First-principles data

Q: What does r2SCAN+rVV10 give for the reaction O-H* + ZrI4 → O-ZrI3* + HI (first ligand exchange) on hydroxylated m-HfO2(-111) (2.3 terminal OH nm⁻², 2.3 bridging OH nm⁻²) (computational cell spanning 1.31 nm^2) (remark: not checked against measurements)?
A: The ΔE from infinitely separated reactants to infinitely separated products for the best of the sites tested is -1.97 eV.

Task: estimate the PBEsol on HSE06 geometries result for a cadmium substitutional on gallium complexed with a magnesium substitutional on gallium in alpha-GaN (charge 0, spin 1, about Cs symmetry, nucleus: Ga with 4 N at 1.92 to 1.94 Å, 1.92 Å from the atom with the most spin, mean of 2 alike).
Answer: ⁶⁹Ga quadrupole coupling constant 6.73 MHz and atomic spin population (Voronoi partitioning) 0.000 electrons

Q: What does HSE give for interstitial H near the interface of Al2O3 on In0.5Ga0.5As(110) (0.1 Å into the In0.5Ga0.5As from interface 2, the lower (110) face of In0.5Ga0.5As against Al2O3, bonded to 1 As at charge +1, bonded to 1 Ga at charge -1) (remark: one site in one model; one charge is only metastable; its depth differs with its charge; this method missed its lab check; includes rebonding)?
A: The total mass-weighted displacement, +1/-1 is 10.6 amu^½ Å.

Task: estimate the rev-vdW-DF2 result for adsorbed cyclo[C(CHCH)CHCHCHCH] on the Al-terminated Ni2Al3(10-11) surface.
Answer: total net Bader charge summed over the adsorbate atoms -2.81 e, ΔWF on adsorption, 1.21 nm² per adsorbate -0.15 eV and highest harmonic wavenumber of the adsorbate 3110 1/cm